GFN1-xTB (tight binding) predicts that VMoW2S8 (space group Pmm2) has a density of states within about 0.4 eV of the Fermi energy of 0.432 states/eV per atom.
AM05 predicts that ordered CdS0.2Se0.8 (space group R3m) (remark: doubtful: it includes the strain energy of another functional's geometry) has a formation energy from the elements of -0.6 eV/atom.
PW91+U gives Cu3CdO4 (space group Pm) (pressure: 5 GPa) a density of states at the Fermi level of 0.505 states/eV per atom.
PBE+D3(BJ) gives ScSbSeTe2 (space group C2/m) a formation energy from the elements of -0.8 eV/atom.
LDA gives Sb2O3 (space group Fd-3m) (+0.5% biaxial strain in the (001) plane) an electron effective mass m* of 0.79 m_e.
LDA gives Cu3Se2Te (space group P3m1) (+2% biaxial strain in the (0001) plane) a theoretical band-gap energy of 0.0 eV.
PET-MAD-S 1.6 (machine-learned potential) gives ordered Sn0.2Si0.3Ge0.5 (space group I-4m2) an average volume per atom of 24 Å3/atom.
LAK gives ordered Ta0.5Nb0.5C (space group Pmm2) (fixed TaNbN2 cell) a density of states within about 0.2 eV of the Fermi energy of 0.707 states/eV per atom.
r²SCAN predicts that an isolated sheet of P (elemental phosphorus) has a theoretical minimum direct band gap of 1.085 eV.
RPBE gives LiNbO2S (space group Cc) (remark: doubtful: it includes the strain energy of another functional's geometry) a formation energy from the elements of -1.8 eV/atom.
MACE-MPA-0 (machine-learned potential) predicts that NbAu (space group P4/nmm) (remark: without LO-TO splitting) has an ω_max(Γ) of 202 cm⁻¹.
PET-OMat-S (machine-learned potential) predicts that NbW2TiSi4 (space group Pmm2) has a compression modulus of 168 GPa.